| compound | case | theory | mean length of its N-Si bonds to the surface (before the kick) [Å] | N-H bond length within the group (before the kick) [Å] | Q_Bader(group) before recoil [e] | atoms-in-molecules (AIM) charge on the kicked N before the impulse [e] | mean Bader charge on the bonded Si neighbors before the kick [e] |
|---|---|---|---|---|---|---|---|
| β-phase Si3N4(0001) functionalized with 6.0 OH nm⁻² and 6.0 NH nm⁻² | recoil ejection of NH from the surface, whole NH group kicked along the outward surface normal, 2 N–Si bonds to the surface, group's N atom 1.35 Å below the topmost atom, 1.50 nm² cell, 0 K | DFT (r2SCAN) | 1.73 | 1.02 | -1.52 | -2.00 | 3.09 |